Calculated properties

A Ga atom (neighbours O at 1.86, 1.86 and 1.87 Å; H at 1.60 Å; nearest metal Zn at 2.84 Å; 1.6 Å from the defect) at an O vacancy holding two H (charge +1; as one H on metal and a hydroxyl; the missing O was bonded to 2 Ga and 2 Zn; nearest metals Zn at 1.7 Å, Ga at 1.9 Å, Ga at 2.3 Å, Zn at 2.5 Å and Ga at 3.4 Å) in amorphous multicomponent oxide with In, Ga and Zn cations in a mole ratio of 1:3:2 was studied in HSE06 on r2SCAN geometries (remark: not checked against measurements; a learned potential made the glass; it may ionize in a larger cell; this method's Ga and In couplings were 30 to 70% too small in two measured radicals; the isotropic part lacks core polarization; this form is never the stable one in HSE06), where its isotropic ⁶⁹Ga hyperfine coupling equals 488 MHz, its principal ⁶⁹Ga hyperfine value (smallest in size) equals 470 MHz, its principal ⁶⁹Ga hyperfine value (middle in size) equals 472 MHz and its principal ⁶⁹Ga hyperfine value (largest in size) equals 522 MHz.

Within B2GP-PLYP-D3(BJ)//ωB97X-D3(BJ), gaseous Co(CO)(NO) (name: carbonyl(nitrosyl)cobalt) (remark: not checked against measurements) is found to have an adiabatic ionization energy of 7.19 eV, a vertical electron affinity of 0.76 eV and an adiabatic electron affinity of 1.33 eV.

gaseous ZnEt(NHtBu)⁺ (doublet, cation of: (tert-butylamido)(ethyl)zinc) was studied in ωB97X-D3(BJ), where its Zn-C distance (center to ligand) equals 1.927 Å, its Zn-N distance equals 1.955 Å and its C-Zn-N angle equals 178 degrees.

MoF4/Mo(321) was studied in optB88-vdW//rev-vdW-DF2 (remark: the same calculation in rev-vdW-DF2 missed its lab check; some starts fell apart, so it may be short-lived), where its adsorption energy (negative if bound) equals -5.25 eV and its formation energy (against Mo(s), HF(g) and H2(g)) equals -5.27 eV.

AlN (wurtzite, P6_3mc) ((0001) film at -3% biaxial strain) was studied in r2SCAN+rVV10, where its effective coordination number of Al equals 4.0, its mean bond length of Al equals 1.860 Å, its effective coordination number of N equals 4.0 and its mean bond length of N equals 1.860 Å.

ZrO2, tetragonal, S.G. P42/nmc, cation sites 6.25% La and 3.12% W (stress-free, one quasi-random Zr29La2WO64 cell) was studied in r2SCAN+rVV10 (remark: not checked against measurements), where its shortest edge of the pseudocubic cell equals 5.124 Å, its middle edge of the pseudocubic cell equals 5.124 Å and its longest edge of the pseudocubic cell equals 5.231 Å.

Within LC-ωPBE-D3(BJ)/SMD//B3LYP-D4, the aqueous cleavage of the Si-O bond of SiF3-OAs(OH)2 (a cluster model of arsenic-doped oxide) by acid hydrolysis with H3O⁺ (3 further explicit waters, etchant at 1 mol/L, associative path) (remark: this method missed its lab check; probably too high, as the hydronium must stay beside the bond) is found to have a Gibbs energy of the fourth transition state relative to the separated reactants (Si-O breaks, 25 °C) of 56.6 kJ/mol and a Gibbs energy of the product complex relative to the separated reactants (25 °C) of 40.2 kJ/mol.

Within HSE06 on r2SCAN geometries, a Zn atom (neighbours O at 1.94, 2.04, 2.06 and 2.16 Å; nearest metal Ga at 3.02 Å; 4.23 Å from the defect) at an O vacancy (charge +1; the missing O was bonded to 1 Ga and 2 Zn; nearest metals Ga at 1.6 Å, Zn at 1.7 Å, Zn at 2.6 Å, Ga at 3.0 Å and Zn at 3.7 Å) in amorphous multicomponent oxide with In, Ga and Zn cations in a mole ratio of 1:3:6 (remark: a learned potential made the glass; this form is never the stable one in HSE06) is found to have a net s spin on the atom (in its PAW sphere) of 0.001 electrons, a net p spin on the atom (in its PAW sphere) of 0.000 electrons and a net d spin on the atom (in its PAW sphere) of 0.001 electrons.